Computed values

hydroxylated α-cristobalite SiO₂(101) (single silanols, 4.9 OH/nm²), reaction O-WF5* + tBuOH → O-WF4(OtBu)* + HF (co-reactant's ligand exchange; following O-H* + WF6 → O-WF5* + HF; the grafted W is bonded to one O of the surface), computational cell spanning 1.63 nm^2; rev-vdW-DF2//r2SCAN+rVV10 (remark: not checked against measurements); adsorption energy E_ads of the reactant (negative = exothermic) -0.94 eV; ΔE_rxn (separated reactants → separated products) -0.51 eV; E(adsorbed products before desorption) − E(separated reactants) -0.59 eV; volatile by-product desorption energy 0.08 eV
Zn2SnO4 (P4122) with Ce on 3.12% of the Zn sites (7.7×10²⁰ cm⁻³), periodic array of neutral dopants, site beside 4 O, at the undoped r2SCAN lattice, no spin-orbit coupling; TASK on r2SCAN geometries (remark: not checked against measurements; the relaxation didn't fully converge); mean energy of the second-lowest minority-spin Ce f level in the conduction band (above the valence band edge) 5.96 eV; bottom of the second-lowest minority-spin Ce f level in the conduction band (above the valence band edge) 5.92 eV; top of the second-lowest minority-spin Ce f level in the conduction band (above the valence band edge) 6.07 eV; filling of the second-lowest minority-spin Ce f level in the conduction band 0.0 %; share on Ce of the second-lowest minority-spin Ce f level in the conduction band 69 %